Computed values

Crystal  System  Method  Remark  Energy as two hydroxyls less that as the whole molecule [eV]
one added water molecule (whole or as two hydroxyls) in amorphous Ga-Zn oxide (Ga:Zn = 1:5)  at a site beside a void where it rests at charge 0 as two hydroxyls, with O bonded to Ga at 1.83 Å, Zn at 1.89 Å, and O bonded to Zn at 1.97 Å, Zn at 2.07 Å  HSE  a learned potential made the glass; not checked against measurements, and a related check on crystals missed; one site in one model; includes a lasting rearrangement of the glass  -0.05
absorbed moisture (a single H2O, molecular or as two -OH groups) in amorphous indium-gallium-zinc oxide with a metal atom ratio of 2:3:1  at a site beside a void where it rests at charge 0 as two hydroxyls, with O bonded to Zn at 2.03 Å, In at 2.17 Å, In at 2.49 Å, and O bonded to Zn at 2.00 Å, In at 2.18 Å, In at 2.29 Å  HSE06 (relaxed in HSE06)  a learned potential made the glass; not checked against measurements, and a related check on crystals missed; one site in one model  -0.72
one added water molecule (whole or as two hydroxyls) in amorphous In-Zn oxide (In:Zn = 5:1)  at a site beside a void where it rests at charge 0 as two hydroxyls, with O bonded to In at 2.14 Å, In at 2.16 Å, and O bonded to In at 2.29 Å, In at 2.29 Å, In at 2.34 Å  HISS  a learned potential made the glass; not checked against measurements, and a related check on crystals missed; one site in one model; includes a lasting rearrangement of the glass  -1.30
one added water molecule (whole or as two hydroxyls) in amorphous In-Zn oxide (In:Zn = 2:1)  at a site beside a void where it rests at charge 0 as two hydroxyls, with O bonded to Zn at 2.05 Å, In at 2.16 Å, In at 2.22 Å, and O bonded to Zn at 1.93 Å, In at 2.12 Å  DD-PBE0  a learned potential made the glass; not checked against measurements, and a related check on crystals missed; one site in one model  -0.22
one added water molecule (whole or as two hydroxyls) in amorphous In-Zn oxide (In:Zn = 1:1)  at a site beside a void where it rests at charge 0 as two hydroxyls, with O bonded to In at 2.12 Å, Zn at 2.16 Å, Zn at 2.29 Å, and O bonded to Zn at 2.04 Å, In at 2.29 Å, In at 2.33 Å  DD-PBE0  a learned potential made the glass; not checked against measurements, and a related check on crystals missed; one site in one model; includes a lasting rearrangement of the glass  -0.53
one added water molecule (whole or as two hydroxyls) in amorphous In-Ga oxide (In:Ga = 1:5)  at a site beside a void where it rests at charge 0 as two hydroxyls, with O bonded to Ga at 1.88 Å, Ga at 1.90 Å, and O bonded to Ga at 1.96 Å, Ga at 2.10 Å  HSE  a learned potential made the glass; not checked against measurements, and a related check on crystals missed; one site in one model  -0.35
absorbed moisture (a single H2O, molecular or as two -OH groups) in amorphous indium-gallium-zinc oxide with a metal atom ratio of 1:3:6  at a site beside a void where it rests at charge 0 as two hydroxyls, with O bonded to Zn at 2.01 Å, Zn at 2.22 Å, In at 2.28 Å, and O bonded to Ga at 2.06 Å, In at 2.17 Å, In at 2.20 Å  DD-PBE0  a learned potential made the glass; not checked against measurements, and a related check on crystals missed; one site in one model  -0.60
absorbed moisture (a single H2O, molecular or as two -OH groups) in amorphous indium-gallium-zinc oxide with a metal atom ratio of 1:3:2  at a site beside a void where it rests at charge 0 as two hydroxyls, with O bonded to Zn at 1.94 Å, In at 2.14 Å, Zn at 2.39 Å, and O bonded to Zn at 2.04 Å, In at 2.18 Å, In at 2.42 Å  HSE06 (relaxed in HSE06)  a learned potential made the glass; not checked against measurements, and a related check on crystals missed; one site in one model  -0.40
absorbed moisture (a single H2O, molecular or as two -OH groups) in amorphous indium-gallium-zinc oxide with a metal atom ratio of 5:1:6  at a site beside a void where it rests at charge 0 as two hydroxyls, with O bonded to Zn at 2.06 Å, In at 2.23 Å, In at 2.42 Å, and O bonded to Zn at 1.93 Å, Zn at 1.98 Å, Zn at 2.13 Å  HISS  a learned potential made the glass; not checked against measurements, and a related check on crystals missed; one site in one model  -1.19
one added water molecule (whole or as two hydroxyls) in amorphous In-Ga oxide (In:Ga = 1:1)  at a site beside a void where it rests at charge 0 as two hydroxyls, with O bonded to Ga at 1.86 Å, In at 2.05 Å, and O bonded to In at 2.12 Å, In at 2.17 Å  HISS  a learned potential made the glass; not checked against measurements, and a related check on crystals missed; one site in one model; includes a lasting rearrangement of the glass  -0.60
absorbed moisture (a single H2O, molecular or as two -OH groups) in amorphous indium-gallium-zinc oxide with a metal atom ratio of 5:1:3  mean over near-void sites  HSE  a learned potential made the glass; not checked against measurements, and a related check on crystals missed  -0.90
absorbed moisture (a single H2O, molecular or as two -OH groups) in amorphous indium-gallium-zinc oxide with a metal atom ratio of 2:1:3  at a site beside a void where it rests at charge 0 as two hydroxyls, with O bonded to Zn at 2.01 Å, In at 2.18 Å, In at 2.30 Å, and O bonded to Zn at 1.92 Å, In at 2.13 Å  HSE06 (relaxed in HSE06)  a learned potential made the glass; not checked against measurements, and a related check on crystals missed; one site in one model  -0.90
absorbed moisture (a single H2O, molecular or as two -OH groups) in amorphous indium-gallium-zinc oxide with a metal atom ratio of 1:1:2  at a site beside a void where it rests at charge 0 as two hydroxyls, with O bonded to Ga at 1.91 Å, In at 2.13 Å, and O bonded to Zn at 1.98 Å, In at 2.21 Å  DD-PBE0  a learned potential made the glass; not checked against measurements, and a related check on crystals missed; one site in one model; includes a lasting rearrangement of the glass  -0.27
one added water molecule (whole or as two hydroxyls) in amorphous In-Zn oxide (In:Zn = 1:2)  at a site beside a void where it rests at charge 0 as two hydroxyls, with O bonded to Zn at 1.95 Å, In at 2.19 Å, Zn at 2.29 Å, and O bonded to Zn at 1.96 Å, Zn at 1.98 Å, Zn at 2.46 Å  r²SCAN  a learned potential made the glass; not checked against measurements, and a related check on crystals missed; one site in one model  -0.98
one added water molecule (whole or as two hydroxyls) in amorphous In-Ga-Zn oxide (In:Ga:Zn = 1:2:1)  at a site beside a void where it rests at charge 0 as two hydroxyls, with O bonded to Ga at 2.06 Å, In at 2.19 Å, In at 2.39 Å, and O bonded to Ga at 1.90 Å, Zn at 2.20 Å, Zn at 2.32 Å  HSE06 (relaxed in HSE06)  a learned potential made the glass; not checked against measurements, and a related check on crystals missed; one site in one model; includes a lasting rearrangement of the glass  -0.93
absorbed moisture (a single H2O, molecular or as two -OH groups) in amorphous indium-gallium-zinc oxide with a metal atom ratio of 4:1:1  mean over near-void sites  HSE  a learned potential made the glass; not checked against measurements, and a related check on crystals missed  -0.71
one added water molecule (whole or as two hydroxyls) in amorphous Ga-Zn oxide (Ga:Zn = 2:1)  at a site beside a void where it rests at charge 0 as two hydroxyls, with O bonded to Ga at 1.87 Å, Zn at 2.06 Å, and O bonded to Ga at 1.88 Å, Zn at 2.05 Å  DD-PBE0  a learned potential made the glass; not checked against measurements, and a related check on crystals missed; one site in one model  -0.14
water molecule taken up intact or as two OH groups by a loosely packed amorphous InGaZnO₄ network of density 5.24 g/cm³  at a site beside a void where it rests at charge 0 as two hydroxyls, with O bonded to Zn at 2.04 Å, In at 2.21 Å, Zn at 2.27 Å, and O bonded to Zn at 1.98 Å, In at 2.15 Å  r²SCAN  a learned potential made the glass; not checked against measurements, and a related check on crystals missed; one site in one model  -0.37
absorbed moisture (a single H2O, molecular or as two -OH groups) in amorphous indium-gallium-zinc oxide with a metal atom ratio of 1:1:4  at a site beside a void where it rests at charge 0 as two hydroxyls, with O bonded to Zn at 2.11 Å, In at 2.26 Å, and O bonded to Zn at 1.97 Å, Zn at 2.08 Å, Zn at 2.18 Å  HSE06 (relaxed in HSE06)  a learned potential made the glass; not checked against measurements, and a related check on crystals missed; one site in one model; includes a lasting rearrangement of the glass  -0.52
one H2O molecule incorporated in a-In₂O₃ (intact or as two OH groups)  at a site beside a void where it rests at charge 0 as two hydroxyls, with O bonded to In at 2.15 Å, In at 2.17 Å, In at 2.19 Å, and O bonded to In at 2.14 Å, In at 2.17 Å  HISS  a learned potential made the glass; not checked against measurements, and a related check on crystals missed; one site in one model  -0.90
one added water molecule (whole or as two hydroxyls) in amorphous In-Zn oxide (In:Zn = 1:3)  at a site beside a void where it rests at charge 0 as two hydroxyls, with O bonded to Zn at 1.96 Å, Zn at 2.08 Å, Zn at 2.48 Å, and O bonded to Zn at 2.07 Å, In at 2.16 Å, Zn at 2.37 Å  r²SCAN  a learned potential made the glass; not checked against measurements, and a related check on crystals missed; one site in one model  -0.54
absorbed moisture (a single H2O, molecular or as two -OH groups) in amorphous indium-gallium-zinc oxide with a metal atom ratio of 10:1:1  mean over near-void sites  DD-PBE0  a learned potential made the glass; not checked against measurements, and a related check on crystals missed  -0.73
absorbed moisture (a single H2O, molecular or as two -OH groups) in amorphous indium-gallium-zinc oxide with a metal atom ratio of 2:1:1  at a site beside a void where it rests at charge 0 as two hydroxyls, with O bonded to Ga at 1.86 Å, Zn at 1.95 Å, and O bonded to Ga at 2.03 Å, Zn at 2.05 Å, In at 2.21 Å  HISS  a learned potential made the glass; not checked against measurements, and a related check on crystals missed; one site in one model  -0.66
absorbed moisture (a single H2O, molecular or as two -OH groups) in amorphous indium-gallium-zinc oxide with a metal atom ratio of 4:2:3  at a site beside a void where it rests at charge 0 as two hydroxyls, with O bonded to Zn at 1.93 Å, Ga at 1.96 Å, and O bonded to Ga at 1.92 Å, Zn at 1.97 Å, In at 2.44 Å  DD-PBE0  a learned potential made the glass; not checked against measurements, and a related check on crystals missed; one site in one model  -0.85